- B3Cr5 (space group I4/mcm, #140): DFT (PBEsol) enthalpy of formation -0.47 eV atom⁻¹ [measured: formation enthalpy = -248.9 kJ/mol (tetragonal, 298 K)]
- LiNiMnO4 (space group Imma): hybrid DFT (HSE06) enthalpy of formation -1.64 eV atom⁻¹